Computed values

Compound	Space group	Theory	Result
Cu1 Sn2	No. 140	DFT-r2SCAN	Cu-3d N(E$_{F}$) per eV per Cu atom 0.10; Sn-5s N(E$_{F}$) per eV per Sn atom 0.11; Sn-5p N(E$_{F}$) per eV per Sn atom 0.35
Au1 Ga3 Sn4 Sr2	No. 115	DFT-r2SCAN	volume-normalized absorption cross section of a small nanosphere in water (400–700 nm) 12 μm²/μm³; volume-normalized absorption cross section of a small nanosphere in water (700–1350 nm) 4.3 μm²/μm³
Al1 Hf1 Pd6	No. 123	DFT-r2SCAN	shear modulus G 63.0 GPa; modulus of elasticity 170 GPa; Poisson coefficient 0.35; volumetric mass density 11.5 g/cm³; B 187 GPa; elastic anisotropy (universal index) 2.5
Al4 Ga1 Pt1	No. 141	DFT-r2SCAN	shear modulus G 58.5 GPa; modulus of elasticity 149 GPa; Poisson coefficient 0.27; volumetric mass density 5.87 g/cm³; B 108 GPa; elastic anisotropy (universal index) 0.48